Calculated properties

Task: estimate the optB88-vdW result for Y$_{4}$GaN$_{5}$ in Immm.
Answer: harmonic average of the effective mass of holes over crystal directions 0.437 m₀

Q: What does evGW0@r2SCAN give for CdI2-type VI$_{2}$ (remark: doubtful: the step to a band edge, which was taken from another method's bands, may not hold here)?
A: The calculated E$_{g}$ is 3.4 eV.